First-principles data

With HSE, we obtain for the Ti_Mo (q = 0) defect (site 1 of 4) in orthorhombic TiNbMo6 (Amm2) (32-atom simulation cell, with respect to the elemental phases) (remark: doubtful: it includes the strain energy of another functional's geometry) an E_f of 0.21 eV.
Calculations on the K_i (q = 0) defect in cubic potassium hexabromoiridate (36-atom simulation cell, with respect to the elemental phases) with PET-OMat-S (machine-learned potential) yield an E_f of -2.64 eV.
Calculations on the V_Ca (q = 0) defect (site 2 of 2) in monoclinic Ca2YAgSe4 (P2/m) (32-atom simulation cell, with respect to the elemental phases) with HSE (remark: doubtful: it includes the strain energy of another functional's geometry) yield an E_f of 5.77 eV.
With PET-OMat-S (machine-learned potential), we obtain for a neutral Co vacancy (next to 6 Co and 6 Ni) in Co7Ni2 (P-31m) (27-atom cell, Ni-rich) an E_f of 1.75 eV.
Calculations on the Ir_Al (q = 0) defect in trigonal Hf3IrAu2Al3 (P31m) (27-atom simulation cell, with respect to the elemental phases) with r2SCAN+SOC (remark: doubtful: it includes the strain energy of another functional's geometry) yield an E_f of 1.07 eV.
With GGA-PBEsol, we obtain for the V_Zn (q = 0) defect (5-fold site) in monoclinic Sc3Zn9Al2 (C2/m) (28-atom simulation cell, with respect to the elemental phases) an E_f of 1.29 eV.
Calculations on the B_i (q = 0) defect in hexagonal Ta2VN3 (P-6m2) (24-atom simulation cell, with respect to the elemental phases) with r²SCAN yield an E_f of 5.68 eV.
With GGA-PBEsol, we obtain for the Ni_Zn (q = 0) defect in cubic MgNi4Zn (F-43m) (24-atom simulation cell, with respect to the elemental phases) an E_f of 0.71 eV.
Calculations on the V_Ta (q = 0) defect in trigonal TaMoC2 (P-3m1) (36-atom simulation cell, with respect to the elemental phases) with r2SCAN+SOC (remark: doubtful: it includes the strain energy of another functional's geometry) yield an E_f of 4.33 eV.
Calculations on the O_i (q = 0) defect in triclinic Ge8S3Se5 (P1) (32-atom simulation cell, with respect to the elemental phases) with DFT-LDA (remark: doubtful: it includes the strain energy of another functional's geometry) yield an E_f of -1.27 eV.
With r2SCAN+rVV10, we obtain for the Y_Al (q = 0) defect (12-fold site) in tetragonal YMn2Al5 (I4/mmm) (32-atom simulation cell, with respect to the elemental phases) (remark: doubtful: it includes the strain energy of another functional's geometry) an E_f of 1.27 eV.
With r2SCAN+D3(BJ), we obtain for the V_S (q = 0) defect (site 6 of 7) in triclinic Ta2W2S7Te (P1) (24-atom simulation cell, with respect to the elemental phases) an E_f of 3.20 eV.